Calculated properties

Crystal & Space group & System & Theory & Remark & Result & measured \\
\hline
KNaLiAlH$_{6}$ & F-43m & - & LDA & - & average electronic part of the relative permittivity 3.814; directionally averaged long-wavelength refractive index 1.953; refractive index difference n$_{e}$ − n$_{o}$ 0.000 & - \\
SrCa$_{3}$O$_{4}$ & Pm-3m & - & EV93 & - & average electronic part of the relative permittivity 3.662; directionally averaged long-wavelength refractive index 1.914; refractive index difference n$_{e}$ − n$_{o}$ 0.000 & - \\
LiSrTlCl6 & P312 & - & r2SCAN & - & average electronic part of the relative permittivity 3.166; directionally averaged long-wavelength refractive index 1.779 & - \\
Tl2In3Br3I2 & C2/m & - & PBEsol & doubtful & average electronic part of the relative permittivity 6.800; directionally averaged long-wavelength refractive index 2.608 & - \\
K$_{2}$SbO$_{3}$F & I4mm & - & r2SCAN+D3(BJ) & - & average electronic part of the relative permittivity 2.996; directionally averaged long-wavelength refractive index 1.731; refractive index difference n$_{e}$ − n$_{o}$ -0.137 & - \\
gallium(III) nitride (GaN) & - & (10-10) in-plane biaxial strain of +3%, no out-of-plane cell relaxation & GAM & doubtful & average electronic part of the relative permittivity 6.507; directionally averaged long-wavelength refractive index 2.551 & unstrained GaN (P63mc): refractive index 2.33; unstrained GaN (wurtzite, P63mc): electronic permittivity 5.4 \\
Al$_{2}$Se$_{5}$ & I4/m & - & r2SCAN+D4 & - & average electronic part of the relative permittivity 8.493; directionally averaged long-wavelength refractive index 2.914 & - \\
alpha-trisilicon tetranitride & P31c & - & r2SCAN+D3(BJ) & - & average electronic part of the relative permittivity 4.016; directionally averaged long-wavelength refractive index 2.004; refractive index difference n$_{e}$ − n$_{o}$ -0.013 & refractive index 2.1 (α, single crystal); Si3N4 (amorphous): electronic permittivity 3.8 \\
InAl$_{2}$N$_{3}$ & P3m1 & +1.5% equibiaxial strain in (10-10) & PBEsol & doubtful & average electronic part of the relative permittivity 5.816; directionally averaged long-wavelength refractive index 2.412 & - \\
Rb$_{2}$NaRhI$_{4}$Br$_{2}$ & C2/m & - & r2SCAN+D3(BJ) & - & average electronic part of the relative permittivity 3.961; directionally averaged long-wavelength refractive index 1.990 & - \\
Au$_{2}$GeSiS$_{4}$ & Fmm2 & fixed Ag$_{2}$GeSiS$_{4}$ cell & PBEsol & doubtful & average electronic part of the relative permittivity 11.30; directionally averaged long-wavelength refractive index 3.361 & - \\
BaV2PdO8 & P-3 & - & AM05 & - & average electronic part of the relative permittivity 5.684; directionally averaged long-wavelength refractive index 2.384; refractive index difference n$_{e}$ − n$_{o}$ -0.318 & - \\
In$_{4}$S$_{2}$Te$_{3}$Se & P1 & - & PBEsol & doubtful & average electronic part of the relative permittivity 9.145; directionally averaged long-wavelength refractive index 3.024 & - \\
BaIn$_{2}$Se$_{4}$ & I422 & - & PBEsol & - & average electronic part of the relative permittivity 6.840; directionally averaged long-wavelength refractive index 2.615 & - \\
RbNaZnO$_{2}$ & C2/m & - & r2SCAN & - & average electronic part of the relative permittivity 3.327; directionally averaged long-wavelength refractive index 1.824 & - \\
LiAuS & Cmme & - & PBEsol & - & average electronic part of the relative permittivity 6.887; directionally averaged long-wavelength refractive index 2.624 & - \\
α-rubidium azide & - & - & LDA & - & average electronic part of the relative permittivity 2.590; directionally averaged long-wavelength refractive index 1.609; refractive index difference n$_{e}$ − n$_{o}$ -0.209 & - \\
calcia (CaO) & - & pressurized to 8 GPa & LDA & - & average electronic part of the relative permittivity 3.924; directionally averaged long-wavelength refractive index 1.981; refractive index difference n$_{e}$ − n$_{o}$ 0.000 & CaO (Fm-3m) at ambient pressure: electronic permittivity 3.27, refractive index 1.83 (at 589.3 nm, 293 K) \\
YBiO4 & P2/c & - & PBEsol & doubtful & average electronic part of the relative permittivity 6.645; directionally averaged long-wavelength refractive index 2.578 & - \\
HgMg3Te2Se2 & Cmm2 & - & PBEsol & doubtful & average electronic part of the relative permittivity 6.869; directionally averaged long-wavelength refractive index 2.621 & - \\
Cs$_{2}$Pb$_{2}$I$_{3}$Cl$_{2}$Br & Amm2 & - & PBEsol & - & average electronic part of the relative permittivity 5.128 & - \\
NaCuC$_{2}$ & P4/mmm & uniaxial strain ∥ [100]: -1% & PBEsol & doubtful & average electronic part of the relative permittivity 4.921; directionally averaged long-wavelength refractive index 2.218 & - \\
Ga$_{4}$SeS$_{3}$Te$_{2}$ & Cm & - & r2SCAN & - & average electronic part of the relative permittivity 5.961; directionally averaged long-wavelength refractive index 2.442 & - \\
KSePTe & Cc & - & PBEsol & doubtful & average electronic part of the relative permittivity 6.126; directionally averaged long-wavelength refractive index 2.475 & - \\
Cs$_{2}$GeF$_{2}$Cl$_{4}$ & I4/mmm & - & r2SCAN & - & average electronic part of the relative permittivity 2.446; directionally averaged long-wavelength refractive index 1.564 & - \\
Rb$_{2}$H$_{4}$SeSI$_{2}$ & Pmm2 & - & r2SCAN & - & average electronic part of the relative permittivity 2.580; directionally averaged long-wavelength refractive index 1.606 & - \\
Rb2LiAsF6 & Fm-3m & - & PBEsol & - & average electronic part of the relative permittivity 2.575; directionally averaged long-wavelength refractive index 1.605; refractive index difference n$_{e}$ − n$_{o}$ 0.000 & - \\
Mg$_{2}$Cd$_{3}$Se$_{2}$Te$_{3}$ & Imm2 & pressurized to 8 GPa & r2SCAN & - & average electronic part of the relative permittivity 6.024; directionally averaged long-wavelength refractive index 2.454 & - \\
calcium metaniobate (CaNb$_{2}$O$_{6}$) & C2/m & +1% equibiaxial strain in (001) & r2SCAN+D3(BJ)-ATM & - & average electronic part of the relative permittivity 3.958; directionally averaged long-wavelength refractive index 1.989 & unstrained CaNb2O6 (fersmite, Pbcn): refractive index 2.1 (single crystal, middle principal value) \\
MgZn$_{3}$SeTe$_{3}$ & Pmm2 & - & PBEsol & doubtful & average electronic part of the relative permittivity 7.768; directionally averaged long-wavelength refractive index 2.787 & - \\
LiTiRhPb & F-43m & at 2.5 GPa & HLE16 & doubtful & average electronic part of the relative permittivity 28.54; directionally averaged long-wavelength refractive index 5.343 & - \\
ZrRhBi & F-43m & -1% equibiaxial strain in (001) & PBEsol & doubtful & average electronic part of the relative permittivity 18.65; directionally averaged long-wavelength refractive index 4.319 & - \\